DFT results

PtNiCuAl2 in P3m1 was studied in SevenNet-0 (machine-learned potential), where its bulk modulus equals 140 GPa.

The (110) surface plane of TiWSi4 in #22 (4.1 Å thin film) was studied in PET-OMat-S (machine-learned potential), where its surface energy equals 1.84 J/m2.

Within HSE06@PBE, a sheet of ordered GeS0.5Se0.5 in #11 (2-layer slab) is found to have an electron affinity of 3.34 eV.

Within DFT (PBEsol), the (100) surface plane of RuNi2Si6 in #139 (7.8 Å thin film) (remark: doubtful: it includes the strain energy of another functional's geometry) is found to have a surface energy of 1.54 J/m2.

Within DFT (LDA), Si substituting for P (next to 1 B) in Al3B2P2As3 in R3m (1 in 6) (remark: doubtful: it includes the strain energy of another functional's geometry) is found to have a substitution energy of 2.16 eV.

Within DFT (PBE), manganese replacing iron in pyrite FeS2 (1/8 substitution) is found to have a lattice constant a of 5.420 Å, a mean distance from the doped site to its 6 nearest neighbours of 2.281 Å and a change in volume per atom of 0.871 %.

Within DFT (PBEsol), S substituting for N in a sheet of BN (1 in 16) is found to have a net spin moment of the cell of 1 μB and a largest spin moment on one atom of 0.044 μB.

The (110) surface plane of ordered Hf0.5Zr0.5C in #123 (9.4 Å thin film) was studied in LDA (VWN), where its density of states within about 0.2 eV of the Fermi level equals 0.186 states/eV per atom.